Q: What does PET-OMAD-S+D3(BJ) (machine-learned potential) give for the YIn2N3 (010) surface [Immm, no. 71] (slab thickness = 4.8 Å)?
A: The surface energy γ is 1.34 J m⁻².